Simulation summary

Compound & Symmetry & Case & Method & Remark & Result \\
\hline
LiInPb$_{2}$O$_{6}$ & R3, No. 146 & tin-on-indium substitution ($\mathrm{Sn_{In}}$), sublattice concentration 1/4 & LDA & doubtful: it includes the strain energy of another functional's geometry & energy of substitution -0.8 eV \\
RbIF & I4/mmm, No. 139 & - & PET-MAD-S 1.6 (machine-learned potential) & - & ΔE$_{f}$ -2.0 eV per atom \\